MnSO4 (Cmcm) (-3.6% biaxial strain in the (001) plane) was studied in HSEsol, where its theoretical band gap equals 4.84 eV.
Within SevenNet-0 (machine-learned potential), NaNiF3 (Pm-3m) is found to have an elastic Debye temperature of 420.9 K.